Relaxed structures from a DFT study of a Ga vacancy near the interface of pseudomorphic Al0.25Ga0.75N on GaN(0001)

They can include metastable forms and reference structures, such as a clean host or a free molecule. Learned potentials proposed many of the starting structures, and made any amorphous part.

A periodic cell (Al20Ga139N160, charge +1, net moment 4 μB), relaxed in r2SCAN:
319
Lattice="12.7344 0 0 0 11.0283 0 0 0 25.7721" pbc="T T T"
N 3.182 1.838 0.671
N 6.365 1.839 0.72
N 9.549 1.837 0.672
N 12.733 1.84 0.716
N 1.589 4.594 0.717
N 4.775 4.594 0.72
N 7.956 4.594 0.713
N 11.143 4.594 0.718
N -0.001 7.352 0.672
N 3.182 7.354 0.718
N 6.365 7.352 0.673
N 9.549 7.354 0.718
N 1.592 10.108 0.716
N 4.772 10.108 0.718
N 7.959 10.107 0.718
N 11.139 10.108 0.717
Ga 1.595 0.921 1.346
Ga 4.767 0.921 1.348
Ga 7.963 0.921 1.349
Ga 11.137 0.921 1.347
Ga 3.18 3.669 1.348
Ga 9.549 3.67 1.346
Ga 1.585 6.436 1.348
Ga 4.778 6.437 1.348
Ga 7.952 6.435 1.347
Ga 11.147 6.436 1.348
Ga -0.001 9.184 1.347
Ga 6.365 9.185 1.348
Ga -0.001 3.675 1.359
Ga 6.366 3.676 1.358
Ga 3.181 9.19 1.359
Ga 9.55 9.191 1.36
N 1.592 0.92 3.297
N 4.772 0.92 3.299
N 7.959 0.92 3.299
N 11.139 0.92 3.298
N 3.182 3.674 3.299
N 6.366 3.676 3.305
N 9.549 3.674 3.297
N 12.733 3.676 3.305
N 1.588 6.434 3.298
N 4.776 6.434 3.299
N 7.955 6.434 3.297
N 11.143 6.434 3.298
N 3.182 9.19 3.305
N 6.365 9.188 3.299
N 9.549 9.19 3.306
N 12.733 9.188 3.298
Ga 3.182 1.838 3.941
Ga 6.366 1.837 3.938
Ga 9.55 1.838 3.941
Ga 12.733 1.837 3.937
Ga 1.591 4.595 3.938
Ga 4.773 4.595 3.938
Ga 7.958 4.595 3.938
Ga 11.14 4.595 3.937
Ga 3.182 7.351 3.938
Ga 6.366 7.352 3.941
Ga 9.549 7.351 3.938
Ga 12.733 7.352 3.941
Ga 1.589 10.11 3.937
Ga 4.774 10.109 3.938
Ga 7.957 10.109 3.938
Ga 11.142 10.11 3.937
N 3.182 1.838 5.892
N 6.366 1.838 5.89
N 9.55 1.838 5.892
N 12.733 1.838 5.89
N 1.591 4.595 5.89
N 4.774 4.595 5.89
N 7.958 4.595 5.89
N 11.141 4.595 5.89
N 3.183 7.352 5.89
N 6.366 7.352 5.892
N 9.549 7.351 5.89
N 12.733 7.352 5.892
N 1.59 10.109 5.889
N 4.774 10.109 5.89
N 7.957 10.109 5.891
N 11.142 10.109 5.89
Ga 1.59 0.918 6.526
Ga 4.774 0.919 6.526
Ga 7.957 0.919 6.526
Ga 11.142 0.919 6.526
Ga 3.182 3.676 6.526
Ga 6.366 3.676 6.527
Ga 9.549 3.676 6.527
Ga 12.733 3.676 6.526
Ga 1.591 6.433 6.526
Ga 4.774 6.433 6.527
Ga 7.958 6.433 6.527
Ga 11.141 6.433 6.526
Ga -0.001 9.191 6.526
Ga 3.182 9.19 6.526
Ga 6.366 9.19 6.526
Ga 9.55 9.19 6.526
N 1.59 0.919 8.479
N 4.774 0.919 8.48
N 7.957 0.919 8.481
N 11.141 0.919 8.48
N 3.182 3.676 8.48
N 6.366 3.676 8.483
N 9.549 3.676 8.481
N 12.733 3.676 8.482
N 1.591 6.433 8.479
N 4.774 6.433 8.481
N 7.958 6.433 8.481
N 11.141 6.433 8.481
N -0.001 9.191 8.479
N 3.182 9.19 8.482
N 6.365 9.19 8.48
N 9.55 9.19 8.482
Ga -0.001 1.837 9.114
Ga 3.182 1.838 9.111
Ga 6.366 1.837 9.114
Ga 9.55 1.838 9.112
Ga 1.592 4.596 9.113
Ga 4.773 4.595 9.114
Ga 7.959 4.596 9.115
Ga 11.141 4.595 9.114
Ga -0.001 7.353 9.111
Ga 3.182 7.351 9.113
Ga 6.366 7.352 9.112
Ga 9.55 7.351 9.114
Ga 1.589 10.11 9.114
Ga 4.775 10.11 9.114
Ga 7.957 10.109 9.113
Ga 11.143 10.11 9.114
N 0 1.835 11.071
N 3.182 1.838 11.066
N 6.366 1.836 11.073
N 9.55 1.838 11.068
N 1.593 4.597 11.07
N 4.772 4.596 11.073
N 7.96 4.596 11.075
N 11.139 4.596 11.073
N 9.55 7.35 11.073
N 0 7.353 11.065
N 3.182 7.35 11.07
N 6.367 7.352 11.068
N 1.589 10.111 11.072
N 4.776 10.11 11.071
N 7.956 10.11 11.07
N 11.144 10.11 11.071
Ga 1.592 0.92 11.706
Ga 4.77 0.919 11.703
Ga 7.96 0.918 11.701
Ga 11.142 0.919 11.704
Ga 0 3.675 11.692
Ga 3.18 3.673 11.703
Ga 6.366 3.676 11.694
Ga 9.55 3.674 11.704
Ga 1.589 6.434 11.705
Ga 4.774 6.436 11.701
Ga 7.956 6.435 11.704
Ga 11.145 6.435 11.701
Ga 0 9.189 11.705
Ga 3.182 9.19 11.694
Ga 6.365 9.19 11.703
Ga 9.55 9.192 11.692
N 0.001 3.675 13.643
N 3.181 9.191 13.645
N 9.55 9.192 13.643
N 1.622 0.938 13.669
N 4.74 0.936 13.666
N 7.989 0.933 13.664
N 11.113 0.936 13.667
N 3.18 3.639 13.666
N 9.55 3.64 13.673
N 6.366 3.676 13.651
N 1.56 6.451 13.668
N 4.802 6.453 13.663
N 7.927 6.451 13.673
N 11.176 6.453 13.663
N 0 9.155 13.668
N 6.365 9.156 13.667
Ga 0 1.838 14.279
Al 3.182 1.838 14.267
Ga 6.365 1.829 14.267
Al 9.55 1.831 14.259
Ga 1.59 4.596 14.278
Ga 4.767 4.599 14.266
Ga 7.96 4.596 14.267
Ga 11.149 4.598 14.269
Al 0.001 7.354 14.266
Ga 3.181 7.354 14.279
Al 6.361 7.355 14.259
Ga 9.557 7.356 14.269
Ga 1.591 10.111 14.28
Ga 4.772 10.109 14.278
Ga 7.958 10.107 14.278
Ga 11.143 10.109 14.278
N 3.184 1.84 16.166
N 9.548 1.829 16.155
N 6.369 1.865 16.227
N 12.732 1.875 16.241
N 1.56 4.578 16.239
N 4.8 4.584 16.226
N 11.178 4.583 16.229
N 0.001 7.353 16.165
N 3.182 7.389 16.241
N 6.359 7.354 16.155
N 9.557 7.389 16.229
N 1.621 10.094 16.241
N 4.742 10.092 16.239
N 7.988 10.088 16.242
N 11.111 10.09 16.239
N 7.929 4.578 16.262
Ga 1.597 0.924 16.841
Ga 4.767 0.921 16.836
Ga 7.964 0.918 16.835
Ga 11.137 0.919 16.836
Al 0 3.676 16.832
Ga 3.181 3.671 16.836
Al 6.358 3.671 16.782
Ga 9.557 3.666 16.801
Ga 1.585 6.437 16.838
Ga 4.777 6.439 16.835
Ga 7.953 6.443 16.801
Ga 11.151 6.438 16.832
Ga 0.001 9.185 16.838
Al 3.18 9.192 16.835
Ga 6.362 9.184 16.836
Al 9.552 9.19 16.832
N 9.775 3.507 18.722
N 6.159 3.556 18.661
N 0.009 3.675 18.73
N 7.924 6.711 18.723
N 3.179 9.192 18.732
N 9.556 9.198 18.732
N 1.626 0.941 18.802
N 4.737 0.935 18.8
N 7.991 0.928 18.802
N 11.12 0.923 18.8
N 3.175 3.641 18.8
N 1.557 6.453 18.801
N 4.798 6.457 18.802
N 11.185 6.457 18.799
N 0.005 9.151 18.8
N 6.355 9.166 18.8
Ga 0.004 1.843 19.409
Al 3.181 1.841 19.408
Ga 6.374 1.799 19.434
Al 9.553 1.771 19.431
Ga 1.587 4.6 19.412
Ga 4.746 4.622 19.434
Ga 11.187 4.622 19.429
Al 0.01 7.358 19.409
Ga 3.169 7.366 19.411
Al 6.308 7.385 19.431
Ga 9.597 7.375 19.429
Ga 1.596 10.111 19.409
Ga 4.753 10.109 19.412
Ga 7.961 10.093 19.412
Ga 11.152 10.097 19.413
N 3.182 1.839 21.297
N 9.548 1.827 21.305
N -0.001 7.352 21.297
N 6.356 7.355 21.305
N 6.364 1.865 21.374
N 12.733 1.877 21.366
N 1.557 4.578 21.367
N 4.797 4.58 21.374
N 11.182 4.581 21.371
N 3.181 7.39 21.368
N 9.558 7.394 21.372
N 1.623 10.091 21.366
N 4.737 10.089 21.367
N 7.99 10.088 21.368
N 11.111 10.088 21.367
N 7.926 4.576 21.609
Ga 1.596 0.921 21.977
Ga 4.755 0.915 21.983
Ga 7.963 0.916 21.992
Ga 11.146 0.915 21.983
Al 6.316 3.647 21.993
Ga 9.59 3.646 21.98
Al 0.007 3.674 21.981
Ga 3.169 3.665 21.983
Ga 1.583 6.438 21.981
Ga 4.772 6.439 21.993
Ga 11.155 6.441 21.991
Ga 7.952 6.482 21.981
Ga 0.003 9.182 21.98
Al 3.178 9.189 21.98
Ga 6.361 9.192 21.985
Al 9.553 9.198 21.983
N 1.625 0.939 23.929
N 4.737 0.938 23.932
N 7.992 0.937 23.937
N 11.108 0.937 23.932
N 3.18 3.636 23.932
N 9.556 3.632 23.936
N -0.001 3.676 23.868
N 6.357 3.671 23.878
N 1.555 6.453 23.932
N 4.806 6.454 23.938
N 7.923 6.46 23.937
N 11.177 6.454 23.936
N -0.001 9.149 23.931
N 3.181 9.19 23.868
N 6.364 9.151 23.933
N 9.55 9.191 23.869
Ga 0 1.842 24.542
Ga 6.364 1.833 24.549
Ga 1.585 4.594 24.543
Ga 4.769 4.596 24.549
Ga 7.954 4.592 24.538
Ga 11.151 4.594 24.546
Ga 3.178 7.359 24.544
Ga 9.554 7.361 24.547
Ga 1.594 10.108 24.541
Ga 4.766 10.106 24.544
Ga 7.962 10.103 24.546
Ga 11.14 10.106 24.543
Al 3.18 1.837 24.55
Al 9.551 1.831 24.553
Al 0.001 7.354 24.552
Al 6.36 7.356 24.554

A periodic cell (Al20Ga139N160, charge +4, net moment 1 μB), relaxed in r2SCAN:
319
Lattice="12.7344 0 0 0 11.0283 0 0 0 25.7721" pbc="T T T"
N 6.38 7.332 0.645
N 0.001 1.827 0.715
N 3.186 1.825 0.669
N 6.37 1.832 0.702
N 9.552 1.831 0.658
N 1.593 4.582 0.714
N 4.785 4.577 0.697
N 7.959 4.582 0.688
N 11.141 4.578 0.701
N 0.001 7.339 0.67
N 3.188 7.34 0.715
N 9.544 7.335 0.694
N 1.595 10.094 0.715
N 4.778 10.093 0.717
N 7.962 10.095 0.719
N 11.141 10.094 0.718
Ga 4.787 6.421 1.346
Ga 11.148 6.422 1.349
Ga 1.599 0.909 1.357
Ga 4.772 0.911 1.354
Ga 7.966 0.913 1.352
Ga 11.138 0.911 1.355
Ga 0.001 3.663 1.365
Ga 3.187 3.657 1.352
Ga 6.37 3.664 1.363
Ga 9.551 3.658 1.353
Ga 1.588 6.423 1.358
Ga 7.955 6.419 1.354
Ga 0.003 9.172 1.359
Ga 3.184 9.178 1.371
Ga 6.369 9.165 1.354
Ga 9.552 9.173 1.366
N 1.595 0.913 3.3
N 4.777 0.912 3.297
N 7.962 0.912 3.295
N 11.14 0.912 3.298
N 0 3.669 3.304
N 3.187 3.667 3.295
N 6.371 3.669 3.301
N 9.55 3.667 3.294
N 1.592 6.427 3.3
N 4.782 6.425 3.291
N 7.959 6.424 3.294
N 11.143 6.426 3.292
N 0.001 9.18 3.301
N 3.185 9.182 3.308
N 6.369 9.176 3.296
N 9.552 9.178 3.304
Ga 0.001 1.83 3.942
Ga 3.186 1.831 3.944
Ga 6.369 1.83 3.942
Ga 9.552 1.831 3.945
Ga 1.595 4.588 3.941
Ga 4.777 4.588 3.942
Ga 7.961 4.588 3.945
Ga 11.142 4.588 3.942
Ga 0.001 7.344 3.945
Ga 3.187 7.343 3.942
Ga 6.369 7.342 3.947
Ga 9.552 7.342 3.945
Ga 1.593 10.103 3.945
Ga 4.779 10.102 3.942
Ga 7.96 10.101 3.941
Ga 11.144 10.102 3.943
N 0.001 1.835 5.893
N 3.185 1.835 5.894
N 6.369 1.836 5.894
N 9.552 1.837 5.895
N 1.594 4.592 5.893
N 4.778 4.593 5.894
N 7.961 4.593 5.897
N 11.143 4.593 5.895
N 0 7.348 5.896
N 3.186 7.348 5.894
N 6.37 7.348 5.898
N 9.551 7.348 5.897
N 1.593 10.107 5.895
N 4.778 10.107 5.894
N 7.96 10.106 5.894
N 11.143 10.106 5.895
Ga 1.593 0.917 6.528
Ga 4.776 0.917 6.526
Ga 7.96 0.917 6.525
Ga 11.145 0.917 6.526
Ga 0.002 3.673 6.526
Ga 3.184 3.674 6.527
Ga 6.369 3.674 6.53
Ga 9.552 3.674 6.53
Ga 1.594 6.429 6.526
Ga 4.776 6.43 6.529
Ga 7.96 6.431 6.532
Ga 11.143 6.431 6.53
Ga 0.001 9.188 6.526
Ga 3.185 9.188 6.526
Ga 6.368 9.188 6.529
Ga 9.552 9.188 6.529
N 1.593 0.923 8.488
N 4.776 0.923 8.486
N 7.959 0.922 8.485
N 11.144 0.923 8.486
N 0.002 3.678 8.489
N 3.184 3.679 8.486
N 6.369 3.679 8.495
N 9.55 3.679 8.493
N 1.593 6.434 8.487
N 4.777 6.436 8.491
N 7.96 6.436 8.497
N 11.142 6.436 8.492
N 0.001 9.193 8.486
N 3.184 9.192 8.488
N 6.367 9.192 8.492
N 9.552 9.192 8.494
Ga 0.002 1.84 9.113
Ga 3.184 1.842 9.111
Ga 6.367 1.837 9.109
Ga 9.552 1.838 9.107
Ga 1.594 4.597 9.113
Ga 4.772 4.597 9.109
Ga 7.961 4.598 9.116
Ga 11.146 4.597 9.108
Ga 0.004 7.356 9.107
Ga 3.183 7.355 9.11
Ga 6.366 7.355 9.113
Ga 9.553 7.354 9.114
Ga 1.592 10.114 9.11
Ga 4.774 10.115 9.108
Ga 7.958 10.115 9.108
Ga 11.148 10.115 9.108
N 0.001 1.845 11.084
N 3.184 1.848 11.079
N 6.368 1.84 11.08
N 9.551 1.842 11.075
N 1.595 4.602 11.085
N 4.77 4.601 11.079
N 7.962 4.606 11.101
N 11.145 4.601 11.079
N 0.003 7.36 11.074
N 3.183 7.357 11.08
N 6.366 7.359 11.094
N 9.553 7.357 11.099
N 1.59 10.119 11.078
N 4.774 10.123 11.078
N 7.957 10.124 11.08
N 11.15 10.123 11.077
Ga 1.594 0.927 11.699
Ga 4.772 0.931 11.7
Ga 7.96 0.933 11.701
Ga 11.144 0.93 11.701
Ga 0.004 3.682 11.693
Ga 3.183 3.682 11.705
Ga 6.356 3.676 11.675
Ga 9.562 3.674 11.684
Ga 1.591 6.439 11.698
Ga 4.766 6.434 11.692
Ga 7.957 6.447 11.692
Ga 11.157 6.434 11.686
Ga 0.003 9.198 11.695
Ga 3.181 9.199 11.684
Ga 6.363 9.21 11.684
Ga 9.555 9.213 11.671
N 6.357 3.678 13.649
N 3.182 9.201 13.65
N 9.556 9.224 13.642
N 1.623 0.95 13.676
N 4.747 0.957 13.685
N 7.989 0.957 13.691
N 11.111 0.956 13.685
N 9.561 3.643 13.673
N 3.189 3.656 13.692
N 12.732 3.69 13.665
N 4.793 6.448 13.681
N 11.189 6.449 13.677
N 1.562 6.457 13.678
N 7.929 6.471 13.746
N -0.001 9.166 13.674
N 6.36 9.184 13.666
Ga 7.96 4.56 14.186
Al 6.319 7.394 14.201
Ga 9.606 7.398 14.193
Ga 0.006 1.849 14.273
Ga 6.364 1.849 14.284
Al 9.554 1.847 14.271
Al 3.18 1.851 14.264
Ga 1.593 4.604 14.277
Ga 4.779 4.596 14.287
Ga 11.142 4.595 14.276
Al 0.013 7.367 14.254
Ga 3.172 7.366 14.262
Ga 1.591 10.124 14.266
Ga 4.763 10.133 14.262
Ga 7.956 10.128 14.255
Ga 11.156 10.133 14.265
N -0.001 1.889 16.247
N 3.183 1.855 16.171
N 9.538 1.876 16.204
N 7.935 4.608 16.218
N -0.001 7.364 16.166
N 3.185 7.398 16.241
N 6.335 7.391 16.152
N 9.577 7.419 16.233
N 1.621 10.105 16.241
N 4.742 10.118 16.242
N 7.987 10.103 16.236
N 11.11 10.116 16.244
N 6.382 1.915 16.288
N 1.56 4.581 16.259
N 4.852 4.573 16.306
N 11.137 4.578 16.29
Ga 7.962 6.477 16.303
Ga 1.596 0.935 16.831
Ga 7.963 0.923 16.834
Ga 11.143 0.947 16.824
Ga 4.765 0.951 16.819
Ga 3.19 3.676 16.838
Ga 9.5 3.699 16.836
Al 12.726 3.68 16.84
Ga 1.587 6.442 16.815
Ga 4.763 6.441 16.808
Ga 11.165 6.443 16.804
Ga 0.002 9.203 16.822
Al 3.179 9.207 16.818
Ga 6.358 9.227 16.804
Al 9.553 9.225 16.804
Al 6.437 3.707 16.856
N 12.674 3.692 18.743
N 3.184 9.199 18.724
N 9.544 9.211 18.711
N 7.986 0.89 18.8
N 1.623 0.961 18.798
N 4.754 0.986 18.79
N 11.087 0.987 18.793
N 3.238 3.657 18.808
N 1.557 6.442 18.782
N 4.797 6.443 18.777
N 11.186 6.445 18.78
N 6.356 9.182 18.776
N 12.726 9.161 18.794
N 6.721 3.734 18.896
N 9.219 3.684 18.956
Ga 6.397 1.758 19.446
Al 9.504 1.766 19.444
Ga 0.001 1.857 19.419
Al 3.181 1.856 19.414
Ga 1.584 4.591 19.411
Al 0.05 7.364 19.402
Ga 3.119 7.373 19.405
Ga 1.593 10.128 19.408
Ga 7.956 10.087 19.431
Ga 4.723 10.17 19.405
Ga 11.176 10.17 19.408
N 7.956 4.153 19.544
Ga 4.802 4.629 19.456
Ga 11.119 4.623 19.456
Al 6.001 7.569 19.517
Ga 9.888 7.564 19.506
N 7.925 4.389 20.964
N 3.184 1.822 21.292
N 9.55 1.782 21.3
N 6.363 7.329 21.271
N 12.731 7.336 21.28
N 3.189 7.373 21.349
N 9.558 7.371 21.338
N 4.743 10.065 21.349
N 11.107 10.068 21.349
N 6.363 1.817 21.362
N 12.731 1.859 21.362
N 1.557 4.562 21.354
N 4.809 4.561 21.364
N 11.17 4.56 21.366
N 1.624 10.076 21.355
N 7.99 10.062 21.364
Al 6.323 3.603 21.926
Ga 9.595 3.594 21.947
Ga 7.953 6.446 21.893
Ga 1.597 0.906 21.988
Ga 4.743 0.895 22
Ga 7.965 0.889 22.013
Ga 11.156 0.894 22
Al 0.014 3.65 21.987
Ga 3.165 3.641 21.99
Ga 1.584 6.418 21.99
Ga 4.749 6.404 22.015
Ga 11.187 6.406 22.016
Ga 0.008 9.169 21.987
Al 3.175 9.176 21.985
Ga 6.366 9.203 22.016
Al 9.551 9.206 22.008
N 6.389 3.663 23.794
N 7.926 6.405 23.82
N 1.628 0.924 23.925
N 4.743 0.921 23.928
N 7.994 0.913 23.933
N 11.109 0.92 23.928
N 3.188 3.621 23.922
N 9.537 3.621 23.87
N 0 3.661 23.86
N 1.558 6.439 23.922
N 4.809 6.435 23.924
N 11.18 6.437 23.927
N 0 9.134 23.922
N 6.37 9.127 23.928
N 3.186 9.174 23.86
N 9.55 9.167 23.866
Ga 6.37 1.826 24.543
Ga 4.787 4.569 24.538
Ga 7.955 4.565 24.532
Ga 11.149 4.57 24.544
Al 6.37 7.325 24.536
Ga 9.551 7.332 24.536
Ga 0.005 1.827 24.555
Al 3.182 1.821 24.56
Al 9.552 1.817 24.55
Ga 1.589 4.578 24.555
Al 0.008 7.342 24.563
Ga 3.179 7.348 24.558
Ga 1.598 10.094 24.553
Ga 4.765 10.088 24.562
Ga 7.966 10.085 24.568
Ga 11.146 10.088 24.561

A periodic cell (Al20Ga139N160, charge +3), relaxed in r2SCAN:
319
Lattice="12.7344 0 0 0 11.0283 0 0 0 25.7721" pbc="T T T"
N 6.369 7.333 0.647
N 3.175 1.825 0.674
N 6.361 1.831 0.707
N 9.544 1.828 0.666
N 12.725 1.828 0.713
N 1.581 4.583 0.718
N 4.773 4.58 0.707
N 7.951 4.581 0.68
N 11.134 4.581 0.71
N 3.176 7.343 0.719
N 9.535 7.335 0.691
N 12.725 7.34 0.669
N 1.585 10.096 0.715
N 4.769 10.094 0.72
N 7.954 10.095 0.716
N 11.131 10.094 0.712
Ga 4.777 6.425 1.347
Ga 7.946 6.42 1.348
Ga 11.138 6.427 1.35
Ga 1.589 0.909 1.356
Ga 4.763 0.911 1.355
Ga 7.955 0.911 1.354
Ga 11.132 0.909 1.355
Ga 3.176 3.657 1.354
Ga 6.362 3.665 1.36
Ga 9.541 3.659 1.35
Ga 12.728 3.661 1.368
Ga 1.578 6.425 1.358
Ga 3.175 9.18 1.37
Ga 6.362 9.166 1.351
Ga 9.543 9.173 1.361
Ga 12.728 9.173 1.355
N 1.59 0.912 3.299
N 4.773 0.912 3.298
N 7.957 0.911 3.296
N 11.136 0.911 3.297
N 3.182 3.667 3.297
N 6.367 3.669 3.299
N 9.545 3.667 3.292
N 12.73 3.668 3.306
N 1.587 6.427 3.3
N 4.777 6.426 3.292
N 7.954 6.423 3.29
N 11.139 6.426 3.293
N 3.181 9.183 3.308
N 6.365 9.176 3.295
N 9.547 9.178 3.3
N 12.731 9.18 3.298
Ga 3.182 1.831 3.945
Ga 6.365 1.831 3.943
Ga 9.548 1.831 3.944
Ga 12.731 1.829 3.943
Ga 1.591 4.588 3.943
Ga 4.774 4.589 3.942
Ga 7.957 4.588 3.945
Ga 11.138 4.589 3.942
Ga 3.183 7.343 3.943
Ga 6.365 7.343 3.946
Ga 9.547 7.342 3.943
Ga 12.731 7.345 3.946
Ga 1.588 10.102 3.944
Ga 4.775 10.102 3.943
Ga 7.955 10.1 3.941
Ga 11.139 10.101 3.942
N 0.002 1.834 5.892
N 3.186 1.835 5.893
N 6.369 1.836 5.892
N 9.552 1.836 5.892
N 1.595 4.591 5.892
N 4.779 4.592 5.892
N 7.961 4.593 5.893
N 11.143 4.592 5.892
N 0.001 7.348 5.894
N 3.187 7.348 5.893
N 6.37 7.348 5.895
N 9.551 7.347 5.893
N 1.594 10.106 5.893
N 4.779 10.106 5.893
N 7.96 10.105 5.892
N 11.143 10.105 5.891
Ga 1.595 0.916 6.529
Ga 4.778 0.916 6.529
Ga 7.96 0.916 6.527
Ga 11.145 0.916 6.527
Ga 0.003 3.673 6.527
Ga 3.187 3.673 6.529
Ga 6.369 3.673 6.531
Ga 9.552 3.673 6.53
Ga 1.595 6.429 6.527
Ga 4.778 6.43 6.531
Ga 7.961 6.43 6.533
Ga 11.143 6.43 6.529
Ga 0.002 9.188 6.527
Ga 3.186 9.187 6.529
Ga 6.369 9.187 6.532
Ga 9.552 9.187 6.53
N 1.6 0.921 8.484
N 4.782 0.92 8.485
N 7.964 0.919 8.483
N 11.149 0.92 8.482
N 0.008 3.677 8.484
N 3.192 3.677 8.484
N 6.374 3.678 8.491
N 9.555 3.677 8.487
N 1.6 6.434 8.483
N 4.783 6.434 8.489
N 7.964 6.434 8.492
N 11.147 6.435 8.486
N 0.007 9.192 8.482
N 3.191 9.192 8.487
N 6.373 9.19 8.49
N 9.555 9.19 8.49
Ga 0.008 1.838 9.111
Ga 3.191 1.84 9.115
Ga 6.373 1.837 9.114
Ga 9.557 1.836 9.11
Ga 1.602 4.596 9.113
Ga 4.78 4.596 9.115
Ga 7.966 4.597 9.119
Ga 11.151 4.596 9.109
Ga 0.009 7.355 9.107
Ga 3.19 7.353 9.114
Ga 6.373 7.353 9.119
Ga 9.557 7.352 9.117
Ga 1.598 10.112 9.113
Ga 4.782 10.114 9.116
Ga 7.963 10.113 9.114
Ga 11.152 10.112 9.11
N 0.012 1.839 11.072
N 3.197 1.844 11.077
N 6.377 1.841 11.078
N 9.56 1.839 11.07
N 1.609 4.601 11.076
N 4.784 4.601 11.08
N 7.972 4.603 11.092
N 11.155 4.599 11.071
N 0.014 7.358 11.066
N 3.196 7.357 11.078
N 6.378 7.357 11.091
N 9.559 7.355 11.091
N 1.601 10.117 11.075
N 4.787 10.121 11.081
N 7.965 10.121 11.08
N 11.157 10.116 11.072
Ga 1.605 0.926 11.702
Ga 4.786 0.93 11.711
Ga 7.968 0.931 11.708
Ga 11.155 0.925 11.698
Ga 0.016 3.678 11.686
Ga 3.196 3.679 11.708
Ga 6.372 3.677 11.688
Ga 9.571 3.673 11.69
Ga 1.602 6.438 11.697
Ga 4.78 6.434 11.701
Ga 7.968 6.439 11.706
Ga 11.165 6.435 11.686
Ga 0.012 9.195 11.697
Ga 3.193 9.199 11.691
Ga 6.375 9.204 11.699
Ga 9.563 9.207 11.68
N 0.02 3.682 13.641
N 9.564 9.216 13.645
N 1.64 0.947 13.672
N 11.129 0.945 13.667
N 4.766 0.956 13.691
N 7.995 0.954 13.685
N 9.578 3.639 13.661
N 3.207 3.652 13.685
N 6.376 3.681 13.654
N 1.577 6.458 13.668
N 4.811 6.452 13.683
N 7.943 6.459 13.733
N 11.2 6.455 13.661
N 0.014 9.164 13.668
N 3.198 9.203 13.651
N 6.376 9.175 13.677
Ga 7.986 4.551 14.229
Al 6.348 7.381 14.225
Ga 9.61 7.385 14.209
Ga 0.017 1.846 14.271
Al 3.196 1.848 14.268
Al 9.571 1.84 14.266
Ga 6.381 1.857 14.305
Ga 1.608 4.602 14.268
Ga 4.795 4.597 14.292
Ga 11.167 4.595 14.267
Al 0.024 7.364 14.252
Ga 3.187 7.366 14.266
Ga 1.603 10.122 14.27
Ga 4.781 10.131 14.275
Ga 7.97 10.13 14.271
Ga 11.167 10.127 14.27
N 3.2 1.849 16.172
N 9.565 1.841 16.158
N 0.015 1.88 16.238
N 1.587 4.585 16.237
N 7.973 4.578 16.242
N 11.202 4.588 16.223
N 0.019 7.363 16.156
N 3.198 7.406 16.239
N 6.365 7.374 16.176
N 9.588 7.407 16.238
N 1.634 10.103 16.239
N 7.999 10.108 16.248
N 11.125 10.096 16.24
N 6.393 1.936 16.311
N 4.851 4.585 16.292
N 4.761 10.119 16.252
Ga 7.988 6.438 16.384
Ga 1.607 0.932 16.832
Ga 7.99 0.947 16.842
Ga 11.151 0.934 16.829
Ga 4.787 0.956 16.84
Al 0.021 3.68 16.827
Ga 3.198 3.674 16.827
Ga 1.6 6.44 16.814
Ga 4.768 6.444 16.819
Ga 11.189 6.425 16.801
Ga 0.016 9.192 16.824
Al 3.192 9.212 16.824
Ga 6.378 9.221 16.819
Al 9.563 9.216 16.81
Al 6.434 3.741 16.891
Ga 9.604 3.664 16.895
N 0.035 3.679 18.724
N 3.192 9.211 18.728
N 9.539 9.187 18.719
N 1.637 0.943 18.798
N 8.001 0.939 18.812
N 11.127 0.913 18.796
N 4.773 0.993 18.81
N 3.2 3.638 18.796
N 9.656 3.572 18.768
N 1.569 6.442 18.783
N 11.216 6.434 18.775
N 4.763 6.457 18.792
N 0.011 9.137 18.795
N 6.369 9.171 18.791
N 6.494 3.821 18.94
Ga 0.006 1.85 19.389
Al 3.181 1.845 19.412
Al 9.574 1.86 19.373
Ga 11.126 4.542 19.367
Ga 1.583 4.587 19.399
Al 0.048 7.345 19.395
Ga 3.116 7.391 19.406
Ga 1.594 10.122 19.403
Ga 7.967 10.12 19.422
Ga 11.184 10.131 19.398
Ga 4.74 10.171 19.406
Ga 6.411 1.826 19.465
Ga 4.678 4.638 19.461
Al 6.034 7.532 19.511
Ga 9.873 7.51 19.48
N 7.346 4.734 19.624
N 7.469 4.636 20.896
N 3.166 1.826 21.298
N 9.536 1.8 21.282
N 11.185 4.571 21.346
N 12.718 7.335 21.282
N 6.321 7.368 21.294
N 9.534 7.358 21.328
N 6.342 1.817 21.391
N 12.72 1.863 21.356
N 1.543 4.576 21.355
N 4.72 4.576 21.381
N 3.162 7.388 21.357
N 1.609 10.079 21.358
N 4.724 10.075 21.356
N 7.981 10.076 21.366
N 11.096 10.053 21.351
Ga 7.91 6.46 21.89
Ga 1.582 0.905 21.98
Ga 4.723 0.89 22.001
Ga 7.956 0.902 22.004
Ga 11.157 0.87 21.977
Ga 9.801 3.498 22.03
Ga 3.118 3.641 22.003
Al 6.205 3.582 21.962
Al 0.024 3.656 21.973
Ga 1.569 6.425 21.988
Ga 4.719 6.424 22.018
Ga 11.168 6.406 21.998
Ga -0.001 9.163 21.981
Al 3.16 9.184 21.984
Ga 6.348 9.218 22.008
Al 9.533 9.195 21.991
N 6.357 3.664 23.816
N 7.908 6.411 23.826
N 1.613 0.925 23.925
N 4.726 0.923 23.936
N 7.984 0.918 23.934
N 11.095 0.919 23.919
N 3.166 3.619 23.937
N 9.537 3.618 23.897
N 12.721 3.662 23.857
N 1.544 6.44 23.927
N 4.792 6.441 23.934
N 11.166 6.439 23.922
N 6.357 9.135 23.93
N 12.723 9.135 23.923
N 3.173 9.178 23.864
N 9.536 9.165 23.859
Ga 6.354 1.822 24.545
Ga 12.726 1.826 24.548
Ga 4.76 4.578 24.548
Ga 7.932 4.574 24.52
Al 6.355 7.332 24.535
Ga 9.535 7.333 24.529
Ga 1.584 10.096 24.549
Ga 11.132 10.085 24.55
Al 3.166 1.82 24.564
Al 9.539 1.8 24.563
Ga 1.574 4.582 24.557
Ga 11.155 4.588 24.559
Al 12.728 7.345 24.558
Ga 3.163 7.353 24.559
Ga 4.753 10.091 24.561
Ga 7.953 10.086 24.559
